Calculated properties

## P4/nmm SnO(001) on P-4m2 InGaAs2(001) [zincblende (100)]
r2SCAN+rVV10 with HSE06 band edges results
VBO (SnO relative to InGaAs2): -0.280 eV
CBO (SnO relative to InGaAs2): -0.597 eV

## cubic LaMg2(100) deposited on TaN(11-20) (P-62m)
r2SCAN+rVV10 results
d_min (film–substrate): 2.10 Å

## Fm-3m MgO(100) on P-4m2 InGaSb2(001) [zincblende (100)]
r2SCAN+rVV10 with HSE06 band edges results
VBO (MgO relative to InGaSb2): -3.10 eV
CBO (MgO relative to InGaSb2): 3.48 eV

## tetragonal FeGa3(101) deposited on TiO2(100) (P42/mnm)
r2SCAN+rVV10 results
work of separation W_sep: 1.08 J m-2
d_min (film–substrate): 1.91 Å
interface dipole barrier: -1.14 eV